## orthorhombic GaO (1 1 0) (Imm2)
the study of adsorption in HSE06+D4 (starting from r²SCAN's structures) results
HSE06-D4 E<sub>ad</sub> of F: 0.533 eV

## orthorhombic LaScO<sub>3</sub> (1 0 0) (Pnma)
the study of adsorption in HSE06+D4 (starting from r²SCAN's structures) results
HSE06-D4 E<sub>ad</sub> of F: 0.324 eV

## rhombohedral CaMgO<sub>2</sub> (10-14) (R-3m)
the study of adsorption in HSE06+D4 (starting from r²SCAN's structures) results
HSE06-D4 E<sub>ad</sub> of F: 0.957 eV

## Sr3Hf2O7 (Ccce), (100) surface
the study of adsorption in HSE06+D4 (starting from r²SCAN's structures) results
HSE06-D4 E<sub>ad</sub> of F: 0.253 eV